First-principles data

compound	case	theory	result
post-reaction complex of the ligand exchange InHF2 + BH3 → InH2F + BH2F in the gas phase	singlet	ωB97X-D3(BJ)	In–F separation for the bond that undergoes scission in the reaction 2.18 Å; Mayer bond order for the indium–fluorine bond that undergoes cleavage in the reaction 0.31; B–H separation for the bond that undergoes scission in the reaction 3.72 Å; Mayer bond order for the boron–hydrogen bond that undergoes cleavage in the reaction 0.00; indium–hydrogen distance for the bond that the reaction forms 1.69 Å; In-H Mayer bond order (bond formed by the reaction) 0.95
exchange reaction InH2F(g) + BH3(g) → InH3(g) + BH2F(g)	-	ωB97X-D3(BJ)	length of the reacting In–F bond in the first reactant 1.96 Å; Mayer bond order (MBO) of the reactive In–F bond in the first reactant 0.80; Hirshfeld charge of In in the first reactant 0.63 e; reacting B-H bond distance in reactant 2 1.20 Å; Mayer bond order of the second reactant's reacting boron–hydrogen bond 0.98; B Hirshfeld charge (reactant 2) 0.18 e